At the optB88-vdW level, trigonal CsCdYF$_6$ (space group P312, #149) shows an E$_f$ of -3.40 eV/atom.

According to PBEsol, GaAlB2N4 (space group R3m) has an E$_f$ of -0.85 eV/atom.

At the AM05 level, trigonal BaMgCu$_2$P$_2$ (space group P$\bar{3}$m1, #164) (remark: doubtful: it includes the strain energy of another functional's geometry) shows an E$_f$ of -0.61 eV/atom.

At the r2SCAN+D3(BJ)-ATM level, rhombohedral V$_2$Zn$_2$C (space group R$\bar{3}$m, #166) shows an E$_f$ of -0.31 eV/atom.